We ran r2SCAN meta-GGA on cubic GaSb [F4̄3m] (in tension along [110], other stresses relaxed) and found that its true stress at 15% tensile strain is 8.45 GPa, its true stress at 17.5% tensile strain is 9.05 GPa, its true stress at 20% tensile strain is 9.38 GPa, its true stress at 20.6% tensile strain is 9.37 GPa, its true stress at 21.2% tensile strain is 9.38 GPa and its true stress at 22.5% tensile strain is 9.41 GPa.

When an ordered alloy with Be substituting for 1 of 16 Ge atoms in Ge [Fd3̄m] (neutral Ge15Be cell of symmetry R3m, in tension along [111], other stresses relaxed) is calculated with r2SCAN meta-GGA, the true stress at 1% tensile strain is 1.32 GPa, the true stress at 2.5% tensile strain is 3.02 GPa, the true stress at 5% tensile strain is 5.51 GPa, the true stress at 7.5% tensile strain is 7.97 GPa, the true stress at 10% tensile strain is 10.5 GPa and the true stress at 12.5% tensile strain is 12.5 GPa.

We ran RPBE on tetragonal ZrO₂ [P4₂/nmc] (tetragonal structure, in tension along [100], other stresses relaxed) (remark: past the first instability in r2SCAN) and found that its true stress at 10% tensile strain is 8.01 GPa.

When cubic W [Pm3̄n] (A15 structure, in tension along [111], other stresses relaxed) is calculated with RPBE, the true stress at 1% tensile strain is 2.58 GPa, the true stress at 2.5% tensile strain is 6.29 GPa, the true stress at 5% tensile strain is 12.0 GPa, the true stress at 7.5% tensile strain is 17.0 GPa, the true stress at 10% tensile strain is 21.2 GPa and the true stress at 12.5% tensile strain is 24.8 GPa.

When cubic Ru [Fm3̄m] (in tension along [221], other stresses relaxed) is calculated with DFT (PBEsol) (remark: past the first instability in r2SCAN), the true stress at 5% tensile strain is 24.0 GPa, the true stress at 7.5% tensile strain is 32.7 GPa, the true stress at 10% tensile strain is 39.4 GPa, the true stress at 12.5% tensile strain is 43.5 GPa, the true stress at 15% tensile strain is 44.5 GPa and the true stress at 16.2% tensile strain is 43.8 GPa.

When SiC [F-43m] (under a constant hydrostatic pressure of 4 GPa, in tension along [100], other stresses relaxed, stress and strain counted from the hydrostatic state) is calculated with DFT (PBEsol), the true stress at 1% tensile strain is 3.28 GPa, the true stress at 2.5% tensile strain is 8.40 GPa, the true stress at 5% tensile strain is 17.4 GPa, the true stress at 7.5% tensile strain is 26.8 GPa, the true stress at 10% tensile strain is 36.3 GPa and the true stress at 12.5% tensile strain is 45.8 GPa.

We ran RPBE on an ordered alloy with W substituting for 1 of 16 Mo atoms in Mo [Im3̄m] (neutral Mo15W cell of symmetry Pm-3m, in tension along [100], other stresses relaxed) and found that its true stress at 12.5% tensile strain is 27.3 GPa, its true stress at 13.8% tensile strain is 26.9 GPa and its true stress at 15% tensile strain is 25.9 GPa.